With r²SCAN+D4, we obtain for a neutral In-on-Sb antisite defect (In(Sb)) (next to 4 In) in As2 Ga3 In3 Sb4 (Cm) (36-atom cell, from the pure elements) (remark: doubtful: it includes the strain energy of another functional's geometry) a formation energy of 1.40 eV.

Calculations on a neutral vacant Pd site (Va(Pd)) (4-fold site) in rubidium palladium fluoride (RbPd2F5) (Imma) (32-atom cell, from the pure elements) with r²SCAN+SOC (remark: doubtful: it includes the strain energy of another functional's geometry) yield a formation energy of -0.27 eV.

With r²SCAN+rVV10, we obtain for a neutral vacant Mo site (Va(Mo)) (site 3 of 3) in titanium molybdenum telluride (TiMo3Te8) (Pmm2) (24-atom cell, from the pure elements) a formation energy of 2.02 eV.

Calculations on a neutral vacant Hg site (Va(Hg)) (site 1 of 4) in Cd1 Hg4 Se3 Te2 (Cm) (30-atom cell, from the pure elements) with PET-OMAD-S (machine-learned potential) yield a formation energy of 1.74 eV.

With HSE06, we obtain for a neutral As-on-Ag antisite defect (As(Ag)) in Ag1 As1 Ca1 O4 (Cmcm) (28-atom cell, from the pure elements) a formation energy of 2.35 eV.

With PET-OMat-S+D3(BJ) (machine-learned potential), we obtain for a neutral Ga-on-In antisite defect (Ga(In)) (site 1 of 7) in As5 Ga1 In7 Sb3 (R3m) (48-atom cell, from the pure elements) a formation energy of 0.00 eV.

Calculations on a neutral Zr vacancy (site 1 of 5) in HfZr5NbN7 (R3m) (42-atom cell, from the pure elements) with HSE06 (remark: doubtful: it includes the strain energy of another functional's geometry) yield a formation energy of 2.21 eV.

Calculations on a neutral Ga vacancy in OsGa2 (Fddd) (36-atom cell, Ga-rich) with rev-vdW-DF2 (remark: doubtful: it includes the strain energy of another functional's geometry) yield a formation energy of 2.41 eV.

With MACE-MPA-0 (machine-learned potential), we obtain for a neutral vacant Ge site (Va(Ge)) (site 1 of 6) in tin germanide (SnGe11) (P-4m2) (24-atom cell, Ge-rich) a formation energy of 2.03 eV.

Calculations on the neutral Ga self-interstitial (Ga(i)) in As3 Ga1 In5 P3 (Pm) (24-atom cell, from the pure elements) with r²SCAN yield a formation energy of 2.65 eV.

With optB86b-vdW, we obtain for a neutral vacant Sn site (Va(Sn)) (next to 3 Au and 3 Cu) in AuCuIn2Sn4 intermetallic (P3m1) (32-atom cell, from the pure elements) (remark: doubtful: it includes the strain energy of another functional's geometry) a formation energy of 1.38 eV.

With HSE06, we obtain for the neutral P self-interstitial (P(i)) in strontium nickel copper phosphide (Sr2NiCuP2) (P-6m2) (24-atom cell, from the pure elements) (remark: doubtful: it includes the strain energy of another functional's geometry) a formation energy of 0.23 eV.

With r²SCAN, we obtain for a neutral vacant Sc site (Va(Sc)) (site 2 of 2) in S1 Sc6 Se5 (C2/m) (36-atom cell, from the pure elements) a formation energy of 1.05 eV.

With r²SCAN, we obtain for a neutral N-on-C antisite defect (N(C)) in C2 N1 Ta1 Ti2 (P-3m1) (24-atom cell, from the pure elements) a formation energy of -1.28 eV.

With LDA, we obtain for a neutral Hf-on-Sn antisite defect (Hf(Sn)) in Hf1 O8 Si1 Sn2 (Immm) (24-atom cell, from the pure elements) (remark: doubtful: it includes the strain energy of another functional's geometry) a formation energy of -5.21 eV.

With PBEsol, we obtain for a neutral Mn-on-vanadium antisite defect (Mn(V)) (next to 1 Cr, 4 Mn and 9 V) in V4CrMn intermetallic (P4/mmm) (24-atom cell, from the pure elements) a formation energy of -0.02 eV.

With PET-MAD-S 1.6 (machine-learned potential), we obtain for a neutral Te vacancy (site 2 of 3) in Pb4GeTe5 (C2/m) (30-atom cell, from the pure elements) a formation energy of 2.25 eV.

With AM05, we obtain for a neutral vacant Hf site (Va(Hf)) in MgHfNi4 intermetallic (F-43m) (24-atom cell, from the pure elements) (remark: doubtful: it includes the strain energy of another functional's geometry) a formation energy of 3.24 eV.

Calculations on a neutral vacant W site (Va(W)) (next to 4 Mo, 2 Ta and 2 W) in Ta4W3Mo4 intermetallic (C2/m) (44-atom cell, from the pure elements) with PBEsol yield a formation energy of 4.19 eV.

Calculations on a neutral Zn-on-Zr antisite defect (Zn(Zr)) (site 2 of 3) in YZr5Zn6 intermetallic (Immm) (24-atom cell, from the pure elements) with PBEsol yield a formation energy of 0.88 eV.

Calculations on a neutral vacant O site (Va(O)) (next to 3 Fe and 1 Zr) in iron zirconium oxide (Fe2ZrO5) (Cmcm) (48-atom cell, from the pure elements) with r²SCAN+rVV10 (remark: doubtful: it includes the strain energy of another functional's geometry) yield a formation energy of 4.20 eV.

Calculations on a neutral interstitial H atom (H(i)) in Al4 In2 P5 Sb1 (Cm) (36-atom cell, from the pure elements) with r²SCAN yield a formation energy of 2.00 eV.

With HSE06, we obtain for a neutral Nb vacancy in NbRu3Ni2Al4 (Amm2) (40-atom cell, from the pure elements) (remark: doubtful: it includes the strain energy of another functional's geometry) a formation energy of 1.65 eV.

Calculations on a neutral K vacancy in KLaO2 (P63/mmc) (32-atom cell, from the pure elements) with r²SCAN yield a formation energy of 3.72 eV.

With PET-OMAD-S (machine-learned potential), we obtain for the neutral Ga self-interstitial (Ga(i)) in BaAuZn2Ga intermetallic (I4mm) (25-atom cell, from the pure elements) a formation energy of 0.88 eV.

Calculations on a neutral vacant B site (Va(B)) in chromium boride (Cr3B2) (P4/mbm) (30-atom cell, B-rich) with PET-MAD-S 1.6 (machine-learned potential) yield a formation energy of 1.77 eV.

With PBEsol, we obtain for a neutral vacant Y site (Va(Y)) in yttrium scandium boride (YScB4) (P6/mmm) (24-atom cell, from the pure elements) a formation energy of 4.39 eV.

With BEEF-vdW, we obtain for a neutral Mg-on-Pd antisite defect (Mg(Pd)) (5-fold site) in strontium magnesium palladium germanide (Sr2MgPd3Ge4) (P-4m2) (30-atom cell, from the pure elements) (remark: doubtful: it includes the strain energy of another functional's geometry) a formation energy of 1.20 eV.

Calculations on a neutral Ge vacancy in Ti3TaGe2Si6 (C222) (24-atom cell, from the pure elements) with r²SCAN+SOC (remark: doubtful: it includes the strain energy of another functional's geometry) yield a formation energy of 1.96 eV.

With r²SCAN, we obtain for a neutral N interstitial in Nb4AlB (P4/mcc) (24-atom cell, from the pure elements) a formation energy of -0.91 eV.

With LDA, we obtain for a neutral vacant Ag site (Va(Ag)) (site 1 of 3) in YAg9Bi2 intermetallic (C2/m) (36-atom cell, from the pure elements) (remark: doubtful: it includes the strain energy of another functional's geometry) a formation energy of 0.59 eV.

With r²SCAN+D3(BJ)-ATM, we obtain for a neutral Te-on-S antisite defect (Te(S)) (site 1 of 3) in S3 Se2 Te1 Zn6 (Cm) (36-atom cell, from the pure elements) a formation energy of 1.20 eV.